DFT results

Within HISS, the S_O defect in Sr3CaIrO6 [No. 167] (1 out of 24) (remark: doubtful) is found to have a computed widest gap in the density of states around EF of 2.221 eV.

ZrSnS4 [P21] was studied in r2SCAN+D3(BJ)-ATM, where its formation energy from the elements equals -1.1 eV/atom.

The Cl_O defect in Ni3AuO [No. 221] (1 out of 7) was studied in DFT-PBEsol, where its N(E) within ~0.4 eV of EF equals 1.308 states/eV per atom.

MgSnPAs [No. 9] was studied in optPBE-vdW, where its harmonic mean of the directional hole effective masses equals 0.207 m_0.

Within DFT-PBEsol, the neutral In_Sb defect (site 2 of 5) in In3Al3PSb5 [No. 156] (36-atom supercell, referenced to the pure elements) (remark: doubtful) is found to have an energy of formation of 1.8 eV.

A (001) slab of thallium manganese chloride (TlMnCl3) [No. 62] (t_film = 7.2 Å) was studied in r2SCAN+rVV10, where its E_vac − E_VBM equals 5.9 eV.

Within DFT (LDA), a (010) slab of HfCoSi [No. 62] (t_film = 3.8 Å) is found to have a N(E) within ~0.2 eV of EF of 1.006 states/eV per atom.

Ba3TiAl2O9 [P-3m1] was studied in MACE-MPA-0 (machine-learned potential), where its Voigt–Reuss–Hill shear modulus equals 77.95 GPa, its VRH Young's modulus equals 199.3 GPa, its elastic constant C11 equals 259.8 GPa, its elastic constant C12 equals 99.23 GPa, its elastic constant C13 equals 90.16 GPa and its elastic constant C33 equals 272.8 GPa.